Simulation summary

We ran DFT-PBEsol on a (10-10)-oriented surface of rhombohedral Pd2PtTe6 (R-3, No. 148) (8.1 Å film) and found that its surface energy is 0.80 J/m2.
We ran DFT-r2SCAN on Ir substituting for Rh in YbRh2 (Fd-3m) (1 in 16) (remark: 4f moments left out) and found that its density of states within about 0.4 eV of the Fermi level is 0.877 states/eV per atom, its spin polarisation near the Fermi level is -9.99 % and its largest spin moment on one atom is 0.193 μB.
When monoclinic PbSn2GeSeTe3 (Pm, No. 6) is calculated with PET-MAD-S 1.6 (machine-learned potential), the volume is 31.7 Å³/atom.
When monoclinic Cu10RhIn (Cm, No. 8) is calculated with DFT (LDA), the density of states within about 0.4 eV of the Fermi level is 0.361 states/eV per atom.
When CuCd2GaTeS3 (Cm) is calculated with DFT-r2SCAN, the computed band gap is 0.86 eV.
We ran DFT-PBEsol on a neutral Ni-site vacancy (V_Ni) in hexagonal Ni3Sc2Si (P63/mmc, No. 194) (36-atom cell) and found that its density of states within about 0.4 eV of the Fermi level is 0.642 states/eV per atom.
When the (100) surface of MgZn2S3 (I-4m2) (3.8 Å film) is calculated with HSE06@PBE, the computed smallest direct gap is 4.114 eV.
When a vanadium atom occupying a Sb lattice site in chalcostibite CuSbS2 (1 in 8) is calculated with DFT-r2SCAN, the lattice constant a is 6.102 Å, the lattice constant b is 3.773 Å, the lattice constant c is 14.19 Å, the mean distance from the doped site to its 3 nearest neighbours is 2.398 Å and the change in volume per atom is -2.754 %.
When a (110)-oriented surface of tetragonal Al5FeMn4 (P4/mmm, No. 123) (7.9 Å film) is calculated with DFT-r2SCAN, the net moment is 1.40 μB/atom.
When Ag2Cu3 (R-3m) is calculated with SCAN+rVV10, the density of states within about 0.2 eV of the Fermi level is 0.279 states/eV per atom.
When a neutral As-on-W antisite (As_W) in monoclinic WAs2 (C2/m, No. 12) (36-atom cell, As-rich) is calculated with SevenNet-l3i5 (machine-learned potential), the defect formation energy is 1.47 eV.
We ran DFT-HSE06 on a (001)-oriented surface of monoclinic InCsBr2 (C2/c, No. 15) (16.7 Å film) and found that its computed smallest direct gap is 2.961 eV.